First-principles data

OFR2 run on cubic perovskite BaFeO3, under 6 GPa finished: calculated energy gap = 0.00 eV
HSEsol+SOC run on Mg3Zr2TiN6 (C2/m) finished: calculated energy gap = 1.71 eV
MN12-SX run on La2PdZnO6 (R-3) finished: calculated energy gap = 3.55 eV
LC-ωPBE run on Sn4STe3 (C2/m) finished: calculated energy gap = 3.25 eV
HSE06+D3(BJ) run on Ta2CdCl6 (C2/m), using the V2CdCl6 cell parameters finished: calculated energy gap = 0.00 eV
HSE06 run on Ba4BiAsO8 (Cmmm), +1.5% uniaxial strain along [100], other dimensions held finished: calculated energy gap = 2.60 eV
HISS+SOC run on Na2TlInBr4 (P2/m) finished: calculated energy gap = 3.16 eV
HSE06 run on KNaPbHgCl6 (R3) finished: calculated energy gap = 3.12 eV
RS-DDH run on chalcopyrite beryllium silicon nitride finished: calculated energy gap = 5.36 eV
HSE06+D3(BJ) run on TiSnS4 (Cm) finished: calculated energy gap = 1.15 eV
HISS+SOC run on InAlPSb (Pmc21) finished: calculated energy gap = 1.46 eV
HSE06 run on CaLaAuCu (P3m1) finished: calculated energy gap = 0.00 eV